DFT results

We ran PBEsol on B incorporated on the Si sublattice (B_Si) in GeSiN₂O [#4] (25% B doping) and found that its lattice constant a is 5.297 Å, its lattice constant b is 4.926 Å, its lattice constant c is 5.328 Å, its mean distance from the doped site to its 4 nearest neighbours is 1.552 Å and its change in volume per atom is -3.940 %.
When silicon(IV) oxide [#46] is calculated with PBEsol, the lattice constant a is 9.877 Å, the lattice constant b is 8.572 Å and the lattice constant c is 5.123 Å.